First-principles data

| Formula | Case | Theory | Remark | Result |
|---|---|---|---|---|
| GaN(10$\bar{1}$0) slab with each top Ga terminated by a single NH$_{2}$ and each top N by a single H | O atom (bonded to Mo; accepting an H bond from N; one of 2 alike) of intact adsorbed MoO2Cl2, adsorption density 1.01 nm⁻² | r2SCAN ΔSCF on r2SCAN+rVV10 geometries | not checked against measurements; less sure, as electrons probably drifted into a level that the hole pulls down | core-level O 1s binding-energy shift (relative to O bonded to Mo in gaseous MoO2Cl2) -3.62 eV; final-state (screening) part of the O 1s shift (relative to O bonded to Mo in gaseous MoO2Cl2) -1.51 eV |
| bare (11$\bar{2}$0) face of 4H-SiC | O atom (in C2H5O; bonded to C, and to Si of the surface) of reacted EtOH (split into C2H5O (on Si) and H (on C)), adsorption density 0.93 nm⁻² | r2SCAN ΔSCF on r2SCAN+rVV10 geometries | not checked against measurements; other products may be lower | core-level O 1s binding-energy shift (relative to O bonded to H and C in gaseous EtOH) -2.26 eV; initial-state part of the O 1s shift (relative to O bonded to H and C in gaseous EtOH) 0.30 eV; final-state (screening) part of the O 1s shift (relative to O bonded to H and C in gaseous EtOH) -2.56 eV |
| hydroxylated α-Al2O3(0001), with 15.3 bridging OH per nm² | O atom (in C10H14IrO4; bonded to C; accepting 2 H bonds from O) of the adsorbed product of the step O-H* + Ir(acac)3 → O-Ir(acac)2* + Hacac, coverage 0.73 per nm² | HSE06 ΔSCF on r2SCAN+rVV10 geometries | not checked against measurements; the product may have lower forms | core-level O 1s binding-energy shift (relative to O bonded to C and Ir in gaseous Ir(acac)3) -2.51 eV |
| amorphous Al$_{2}$O$_{3}$ on an amorphous SiO$_{2}$ substrate | O atom (bonded to 3 Al at 1.78 to 1.92 Å; 2.7 Å from the defect's centre; 0.5 Å into the amorphous Al2O3 from the interface) at interstitial O (charge -2; 0.4 Å into the amorphous SiO2 from the interface) in a stack | HSE06 ΔSCF | atoms' shifts narrowly missed their lab check; one small model of the interface; includes a wider rearrangement of the stack; atoms move off their sites; a lower structure may be missing | core-level O 1s binding-energy shift (relative to the same atom without the defect) -1.93 eV |
| AlN(10-10), with one F on each top Al and one H on each top N | O atom (bonded to Mo; one of 2 alike) of intact adsorbed MoO2Cl2, adsorption density 1.08 nm⁻² | r2SCAN ΔSCF on r2SCAN+rVV10 geometries | not checked against measurements | core-level O 1s binding-energy shift (relative to O bonded to Mo in gaseous MoO2Cl2) -1.30 eV; initial-state part of the O 1s shift (relative to O bonded to Mo in gaseous MoO2Cl2) -0.25 eV; final-state (screening) part of the O 1s shift (relative to O bonded to Mo in gaseous MoO2Cl2) -1.05 eV |
| bare Ta(110) | O atom (bonded to C, and to 2 Ta of the surface) of intact adsorbed hexafluoroacetylacetone (enol), coverage 0.81 per nm² | RPBE ΔSCF on r2SCAN+rVV10 geometries | not checked against measurements | core-level O 1s binding-energy shift (relative to O bonded to C in gaseous Hhfac, after adding the adsorbate-free surface's work function) -2.14 eV |
| ZrO2/SiO2 on Si(001) | O atom (bonded to 2 Si at 1.63 to 1.64 Å with an angle of 166°; 2.8 Å from the defect's centre; 2.8 Å into the amorphous SiO2 from the Si/SiO2 interface at the channel's upper face) at interstitial H (charge 0; spin moment 1 μB; 1.3 Å into the amorphous SiO2 from the Si/SiO2 interface at the channel's upper face) in a stack | PBEsol ΔSCF on HSE06 geometries | atoms' shifts narrowly missed their lab check; one small model of the interface; the mean of any spin-split line | core-level O 1s binding-energy shift (relative to the mean line inside the amorphous SiO2 on the channel's upper face without the defect) -0.04 eV |
| amorphous In-Ga-Zn oxide (In:Ga:Zn = 5:1:6) | O atom (neighbours Zn at 2.00 Å (which has 4 O), Zn at 2.01 Å (4 O), In at 2.14 Å (6 O), In at 2.34 Å (6 O)), defect-free, quenched sample 6 | HSE06 ΔSCF on r2SCAN geometries | not checked against measurements; a learned potential made the glass | core-level O 1s binding-energy shift (relative to its element's mean in the defect-free film) -0.05 eV |